Simulation summary

LAK on r2SCAN geometries run on a-InGaZnO (In:Ga:Zn = 2:1:1), O vacancy (charge +1; the missing O was bonded to 1 In, 2 Ga and 1 Zn; nearest metals Ga at 1.8 Å, Ga at 1.9 Å, In at 2.2 Å, Zn at 2.2 Å and In at 3.7 Å) (remark: not checked against measurements; a learned potential made the glass; this form is never the stable one in HSE06) finished: rms EPR linewidth ΔB_rms (whole pattern, In, Ga and H hyperfine structure) = 69.3 mT, overall ESR hyperfine broadening from In, Ga and H nuclei (standard deviation σ, single dominant nucleus excluded) = 29.4 mT, spin participation ratio (as a fraction of a cell of about 170 atoms) = 0.087
r²SCAN run on 4H-SiC [P63mc], interstitial Zn finished: nearest-neighbor Zn-C distance (charge state 0) = 1.86 Å
r2SCAN+rVV10 run on unsupported 6-cation-layer slab model of the brookite TiO2 (001) surface, indices for (a, b, c) = (9.2, 5.4, 5.1) Å, 3 H2O(ads) per 50 Å² on each side (remark: not checked against measurements) finished: average M–OH bond length for surface OH coordinated to 2 cations = 2.07 Å, Bader group charge averaged over surface OH species with 2-fold cation coordination = -0.64 e, mean metal–ligand bond length of surface H2O species attached to 1 metal centre = 2.17 Å, average Bader charge of surface H2O bonded to 1 cation = 0.03 e
rev-vdW-DF2 run on H-covered Ge(001)-2×1, with its top layer of Si, band of the wag of SiH2 bonded to two Ge (2 modes per cell) at the reacting site before the step H* + H* → H2(g) (with both atoms from the first of two neighbouring top atoms that aren't dimerised (SiH-H and SiH-H); each site atom also has an outer H), 2.6 nm² cell finished: intensity-weighted band center in the harmonic approximation = 623 cm⁻¹
HSE06+rVV10 on r2SCAN+rVV10 geometries run on one Ir atom on free-standing graphene with a 21.8° tilt boundary of pentagons and heptagons (remark: the same calculation in r2SCAN+rVV10 missed its lab check) finished: E_bind at the most favourable binding site, free-atom reference, positive when bound = 1.65 eV, transition-state energy for penetration relative to the free atom = 2.80 eV, energy of the lowest-energy site referenced to the adatom on the pristine sheet = -0.48 eV, energy difference between the penetration transition state and an adatom on the pristine sheet, positive if the transition state is higher = 3.98 eV
DD-r2SCAN run on diamond cubic Si [Fd-3m], C on Si's site next to a vacancy of Si, in its lowest form at each charge (remark: the spin is unsure) finished: lowest principal elastic dipole moment at charge 0 (positive sign: defect expands the lattice) = -32.3 eV, second-largest principal component of the elastic dipole tensor for charge state 0 (positive if the defect expands the lattice) = -16.1 eV, P1 in the 0 charge state (elastic dipole principal values ordered P1 ≥ P2 ≥ P3, positive for dilatation of the crystal) = -4.6 eV
transition-state theory on rev-vdW-DF2//r2SCAN+rVV10 run on non-crystalline HfO2 with 6.7 surface OH groups per square nanometer, (cyclopentadienyl)tris(dimethylamido)hafnium adsorbed on a full inhibitor layer of bis(dimethylamino)dimethylsilane (bound by SiMe2(NMe2)2 + H* → SiC4H12N* + C2H7N; 1.7 per nm²), cell footprint 1.19 nm², gas pressure set to 10 Pa (remark: not checked against measurements; one patch of a glass that a learned potential made; with estimated vibrations) finished: log10(equilibrium coverage) of the molecularly adsorbed species at 250 °C, as a fraction of sites and with reactions neglected = -10.3
transition-state theory on rev-vdW-DF2//r2SCAN+rVV10 run on amorphous Si3N4 with 4.3 NH2 and 4.3 NH per nm², carrying the product of Mo(PhEt)2 → Mo(PhEt)* + PhEt, H2 adsorbed, 1.16 nm² cell, gas at 10 Pa (remark: not checked against measurements; one patch of a glass that a learned potential made; the precursor's own reaction is doubtful; the slab has a lower form) finished: log10(equilibrium coverage) of the molecularly adsorbed species at 250 °C, as a fraction of sites and with reactions neglected = -7.8
HISS run on O_i in the interfacial region of Si4O5N2 on Si(001), 5.0 Å into the amorphous Si4O5N2 from interface 2, bonded to 1 N + 1 Si at charge 0, bonded to 2 Si at charge -2, Fermi level at the VBM of Si, against O2 molecules (remark: one site in one model; its depth differs with its charge; not checked against measurements) finished: formation energy of the -2 charge state = 1.52 eV
a mean-field microkinetic model on RPBE//rev-vdW-DF2 (worse than guessing on published processes) run on thermal ALD of Mo on Mo(110) from MoH2(EtCp)2, then CH3CH2I, then H2, doses: 10 Pa for 2 s then 100 Pa for 10 s then 100 Pa for 10 s, with 5 s purges (remark: this model missed its lab check; the precursor already loosens a ligand as it lands; the model has no sink for the precursor's carbon, so any that stays limits growth; self-limited growth, with solid Mo2C favoured; growth that counts as self-limited may still rise with the dose) finished: net Mo gain per ALD cycle at a substrate temperature of 200 °C = 0.29 atoms/nm²
transition-state theory on optB88-vdW//r2SCAN+rVV10 run on pristine (100) surface of TiN, (benzene)(1,3-cyclohexadiene)ruthenium adsorbed on a full inhibitor layer of aniline (bound by aniline → C6H6N* + ½ H2; 4.5 per nm²), A = 1.78 nm² per cell (remark: not checked against measurements; with estimated vibrations) finished: common logarithm of k_des in s⁻¹ for the molecularly adsorbed species leaving intact at 150 °C = 10.9, common logarithm of k_des in s⁻¹ for the molecularly adsorbed species leaving intact at 250 °C = 12.3
r²SCAN run on an O vacancy near the interface of amorphous SiO2 on amorphous InGaZnO4, 1.6 Å into the amorphous SiO2 from interface 1, at a site bonded to 2 Si + 1 Zn (remark: one site in one model; a metastable level in HSE06; a nearby site is lower; a lower state of another sort isn't counted; the same calculation in HSE06 missed its lab check) finished: defect level (+1/0) above EV of a-InGaZnO4 = 0.54 eV
HSE06 on r2SCAN+rVV10 geometries run on rutile TiO2 with 2 Ti replaced by Ga and 1 by Mo in a supercell of 8 formula units, lowest-energy configuration found, zero stress, space group Imm2 (remark: not checked against measurements) finished: computed band gap = 3.06 eV
B2GP-PLYP-D3(BJ)//ωB97X-D3(BJ) run on gaseous ReI3⁻, sextet, anion of: rhenium triiodide finished: ΔE_elec (quartet − sextet) = 0.43 eV
GGA-PBEsol run on wurtzite Al0.67Sc0.33N containing 8.33 at.% gallium relative to total cations, (0001) film, in-plane biaxial strain +2%, a single quasi-random Al28Sc16Ga4N48 configuration, best (lowest) unconstrained path found for reversing P in 48 f.u. (remark: not checked against measurements) finished: switching barrier Eb = 53.5 meV per formula unit
RPBE//rev-vdW-DF2 run on NHNH(a) → 2 NH(a) over Ni(111) finished: forward activation barrier from the adsorbed reactant = 0.56 eV, energy of the activated complex relative to the reactant in the gas phase = -0.41 eV
r2SCAN on r2SCAN+rVV10 geometries run on non-crystalline SiO2 carrying 4.1 OH per nm² of surface, adsorbed product of the step O-H* + O-Si(SiCl3)Cl2* → (O)2Si(SiCl3)Cl* + HCl (earlier: Si2Cl6 binds at O-H and loses Cl as HCl; SiCl3 = trichlorosilyl), surface coverage 0.69 nm⁻² (remark: one small patch, and a learned potential made the glass; the surface is metastable, as it has a lower form; the product may have lower forms) finished: adsorption-induced vacuum level shift ΔE_vac (relative to the surface without adsorbate) = 0.02 eV
RPBE//r2SCAN+rVV10 run on otherwise bare amorphous InGaZnO4 slab carrying 12.0 adsorbed HCl per nm², reaction HCl(g) → HCl(surface, split or whole), surface area of 1.16 nm² per cell (remark: not checked against measurements; a rebuilt layer, which a real surface needn't reach; one patch of a glass that a learned potential made) finished: average reaction energy from zero to this coverage = -0.96 eV, mean reaction energy between 7.7 nm⁻² and this coverage = -0.67 eV
B3LYP-D4/C-PCM with no outer waters run on aqueous species Fe(C3H4N2)(OH)(H2O)4²⁺, octahedral, sextet, ligand bound by 1 ring N, protonated at ring N; ligand, in any protonation state: pyrazole finished: d(O–H) of the most positively charged hydrogen = 0.973 Å, zero-point energy = 483.7 kJ mol⁻¹, number of atoms coordinated to Fe = 6
r2SCAN+rVV10 run on zero-bias junction of FE ZrO2(001) (Pca2_1) with C-terminated TaC(111) on both sides, single-domain film with 8 cation layers, abrupt contacts to rock-salt TaC strained to the film's lattice, zero of polarization at cubic fluorite, first layer at the contact that the polarization points away from (remark: not checked against measurements; an electrode reconstructed) finished: PDOS of cation plane 1 at the Fermi level = 0.034 per eV per cation, PDOS of cation plane 2 at the Fermi level = 0.0014 per eV per cation, PDOS of cation plane 3 at the Fermi level = 8.8e-05 per eV per cation, PDOS of cation plane 4 at the Fermi level = 7.9e-06 per eV per cation, PDOS of cation plane 5 at the Fermi level = 1.3e-05 per eV per cation, PDOS of cation plane 6 at the Fermi level = 0.00020 per eV per cation
LAK on r2SCAN geometries run on a-InGaZnO (In:Ga:Zn = 1:3:2), O vacancy (charge +1; the missing O was bonded to 2 Ga and 1 Zn; nearest metals Ga at 1.6 Å, Ga at 1.9 Å, Zn at 2.1 Å, Zn at 3.8 Å and Ga at 3.8 Å) (remark: not checked against measurements; a learned potential made the glass; this form is never the stable one in HSE06) finished: rms EPR linewidth ΔB_rms (whole pattern, In, Ga and H hyperfine structure) = 50.3 mT, overall ESR hyperfine broadening from In, Ga and H nuclei (standard deviation σ, single dominant nucleus excluded) = 23.1 mT, spin participation ratio (as a fraction of a cell of about 170 atoms) = 0.048
r²SCAN run on NbAs [#109] (remark: not checked against measurements) finished: bulk Sharvin conductance per unit area in the [001] direction at room temperature = 0.0208 ×10¹⁵ S/m²
r2SCAN-D4//ωB97X-D3(BJ) run on gas-phase dissociative ionization e⁻ + SiI(NMe2) → Si(NMe2) + I⁺ + 2 e⁻ (remark: not checked against measurements) finished: thermodynamic threshold (T = 0 K) = 13.38 eV
HSEsol run on wurtzite GaN [P63mc], Fe on Ga's site, in its lowest form at each charge (remark: not checked against measurements) finished: lowest principal elastic dipole moment at charge 0 (positive sign: defect expands the lattice) = 0.9 eV, second-largest principal component of the elastic dipole tensor for charge state 0 (positive if the defect expands the lattice) = 1.3 eV, P1 in the 0 charge state (elastic dipole principal values ordered P1 ≥ P2 ≥ P3, positive for dilatation of the crystal) = 1.3 eV
transition-state theory on optB88-vdW//r2SCAN+rVV10 run on clean Ru(0001) surface, reaction [C2H3O2]* + HfCl4 → Cl* + [C2H3O2]HfCl3* at a full inhibitor layer of acetic acid (bound by AcOH → C2H3O2* + ½ H2; 7.6 per nm²), less one molecule per cell,, cell footprint 1.57 nm², gas pressure set to 10 Pa (remark: not checked against measurements; a higher saddle may lie on the way; with estimated vibrations) finished: kB T² d ln k/dT for the reaction from the adsorbed state at 250 °C = 0.59 eV, lg(k/s⁻¹) for the reaction starting from the adsorbed state, 250 °C = 7.4, log10 of the rate constant of the reverse reaction in s⁻¹ at 250 °C = 2.6, log10 of the forward turnover frequency in s⁻¹ at 250 °C, neglecting the reverse reaction = 3.6
PBEsol on r2SCAN geometries run on MoN [#62], titanium impurity atoms dissolved, element-rich limits at μi = μi(pure element) or where a vacancy formation energy reaches zero, other compounds neglected (remark: not checked against measurements; the perfect host can distort, which makes this less sure; this route is in doubt) finished: activation energy for interstitial diffusion at equilibrium under Mo-rich conditions, referenced to the most stable site = 9.44 eV, activation energy for interstitial diffusion at equilibrium under N-rich conditions, referenced to the most stable site = 10.51 eV
HSE06 on r2SCAN geometries run on a-InGaZnO (In:Ga:Zn = 2:3:1), O atom (bonded to 3 In and 1 Ga; 1.94 Å from the defect) at interstitial H (charge -1; as a hydroxyl; nearest metals Ga at 2.3 Å, Ga at 2.4 Å, Ga at 2.5 Å, In at 2.5 Å and In at 2.8 Å) (remark: such values missed their lab check; a learned potential made the glass; it may ionize in a larger cell; metals trap two of the electrons, and in HSE06 such forms are almost never as stable as charge +1) finished: NQCC C_Q for ¹⁷O = -3.12 MHz
HSE run on tetragonal GeO2, missing Ge atom (v_{Ge}), charge -3, spin 1/2, about C1 symmetry, nucleus: O with 3 Ge at 1.87 to 1.91 Å, 2.67 Å from the atom with the most spin finished: l = 1 component of the spin population in the atom's PAW sphere = 0.014 electrons
rev-vdW-DF2 run on surface reaction H2_ads → 2 H_ads at the Al/Ni-terminated (110) surface of NiAl (remark: not checked against measurements) finished: ΔEr (each adsorbed species calculated separately) = -0.57 eV
ωB97M-V//ωB97X-D3(BJ) run on the gas-phase ion-pair formation e⁻ + HfOI → HfI⁺ + O⁻ + e⁻ (remark: not checked against measurements; spin-contaminated) finished: thermodynamic threshold (T = 0 K) = 12.84 eV
DD-RSH-CAM run on ScAl7N8 [#8], As at an interstitial site (As_{i}), chemically ordered alloy (remark: a lower state may be missing; the guest may have taken a host atom's site; this method missed its lab check) finished: lowest stable charge state q = -3 e
transition-state theory on rev-vdW-DF2//r2SCAN+rVV10 run on amorphous Al2O3 with 7.2 OH per nm², reaction C2H5* + H2 → C2H6 + H* at a full inhibitor layer of iodoethane (bound by EtI + H* → C2H5* + HI; 4.5 per nm²), 1.11 nm² cell, gas at 10 Pa (remark: r2SCAN+rVV10 missed its lab check on layers' densities and losses; one patch of a glass that a learned potential made; the slab has a lower form; with estimated vibrations) finished: lg(k/s⁻¹) for the reaction starting from the adsorbed state, 250 °C = -23.5